| crystal | space group | system | method | electronic DOS in a window of about ±0.2 eV centered on the Fermi energy [states/eV per atom] |
|---|---|---|---|---|
| AuCu2NiSn2 | C2/m | (100) surface, 19.5 Å film | r2SCAN+rVV10 | 0.365 |
| Sc₃HfCu₂ intermetallic | P4/mmm | (110) surface, slab thickness = 9.0 Å | vdW-DF3-opt1 | 1.188 |